Crystal	Case	Method	Remark	Hf 4f7/2 core ionization energy (relative to the vacuum level of the surface with no adsorbate, calibrated using one experimental peak) [eV]
amorphous HfO2 with a surface OH density of 6.7 nm⁻²	surface Hf atom (bonded to 6 O, and to C of the adsorbate; 3.3 Å below the adsorbate-free surface's top heavy atom) beside intact adsorbed CO, coverage 0.84 per nm²	r2SCAN ΔSCF on r2SCAN+rVV10 geometries	its lab check passed, but had no case like this; one small patch, and a learned potential made the glass; its calibration, in a metal, may not carry over; less sure for a transition metal in a compound	20.81